First-principles data

formula	case	method	remark	position of the vertical 0 → +1 level above the top of the valence band of InP [eV]	relaxation energy after the vertical transition from charge 0 to +1 [eV]	mass-weighted structural difference between the equilibrium geometries in charge states +1 and 0 [amu^½ Å]
In vacancy near the In-terminated InP(001)/Al₂O₃ interface	IF 1, upper cation-terminated (001) InP face against Al₂O₃, depth 1.2 Å in InP, NN: 2 O, 2 P	hybrid DFT (HSE06)	one site in one model; a metastable level; the defect moves or rebonds away from this site; includes a wider rearrangement of the stack; not converged with the cell's size; this method missed its lab check; includes rebonding	0.66	0.58	22.8